Calculated properties

compound & space group & theory & E_f [eV atom⁻¹] \\
\hline
PdPtLa₂Mg₄ & Amm2, No. 38 & DFT (PBEsol) & -0.59 \\
Al₈Ni₃CoRu₄ & I4/mmm, No. 139 & DFT (r2SCAN) & -0.77 \\